Co5CuIn6 intermetallic (Cmmm, orthorhombic) by DFT-r2SCAN => net magnetization 0.43 μ_B/atom
calcium iron silicide (CaFeSi2) (Cmcm, orthorhombic), under an applied pressure of 7.5 GPa by mTASK => net magnetization 0.00 μ_B/atom
CrNi3 intermetallic (Pmmm, orthorhombic), (001) biaxial strain, ε = +1.5% by DFT-r2SCAN => net magnetization 0.91 μ_B/atom
SbFeO3 (Pnma, orthorhombic) by DFT-PBEsol (remark: not the ground state) => net magnetization 0.61 μ_B/atom
cesium potassium vanadium fluoride (Cs2KVF7) (P4/mbm, tetragonal) by PBE+U => net magnetization 0.09 μ_B/atom
Pr2O2Se (P-3m1, trigonal), in the Pr2O2S lattice by MS-B86bl (remark: doubtful: the cell isn't fully relaxed) => net magnetization 0.80 μ_B/atom
Li3CuF6 (R3), on the lattice of Li3AgF6 by DFT-PBEsol (remark: doubtful: the cells may be in different spin or electronic states, so their differences needn't come from the stated change) => net magnetization 0.20 μ_B/atom
chromium silver zinc selenide (Cr4AgZnSe8) (F-43m, cubic) by DFT-r2SCAN => net magnetization 0.81 μ_B/atom
Co5Ni3Pt2 (Amm2), +2.25% shear strain between [010] and [001] by DFT-HSE06 => net magnetization 1.35 μ_B/atom
Nb2CrFe3 (P63/mmc), +2.4% uniaxial strain along [0001] by DFT-PBEsol => net magnetization 0.31 μ_B/atom
AlCoAg14 intermetallic (Cmmm, orthorhombic) by DFT (LDA) => net magnetization 0.11 μ_B/atom
CoPdAu2In (P3m1), +1% uniaxial strain along [0001] by DFT-r2SCAN => net magnetization 0.00 μ_B/atom